{"formula": "Ba2LaAg5S6", "sg": "C2/m", "xc": "r2SCAN", "volumetric mass density [g/cc]": 5.66, "energy above the convex hull of competing phases [meV per atom]": -16, "cohesive energy per atom [eV per atom]": 4.13}
{"formula": "LuSnSbO6", "sg": "P312", "xc": "Slack's formula on r2SCAN's elastic constants", "Slack-model lattice thermal conductivity κL at 300 K [W/m-K]": 12.15}
{"formula": "monoclinic HfZr₄N₄", "sg": "C2/m", "xc": "r2SCAN", "volumetric mass density [g/cc]": 8.29, "energy above the convex hull of competing phases [meV per atom]": 28, "cohesive energy per atom [eV per atom]": 7.11, "total density of states (TDOS) at EF [per eV per atom]": 0.40}
{"formula": "tetragonal ZrMo₇(102) surface", "sg": "P4/mmm", "xc": "PBEsol", "E_surf [J m-2]": 3.08}